First-principles data

[hybrid DFT (HSE06)] wurtzite AlN (P6_3mc), Ru_i diffusion, path: the lowest for long-range travel within one plane, charge +2 (remark: a rival form or path lies close; not checked against measurements): lowest principal value of the saddle's elastic dipole less the ground state's orientation average (positive if it expands the crystal) = 1.4 eV, middle principal value of the saddle's elastic dipole less the ground state's orientation average (positive if it expands the crystal) = 5.0 eV, highest principal value of the saddle's elastic dipole less the ground state's orientation average (positive if it expands the crystal) = 17.0 eV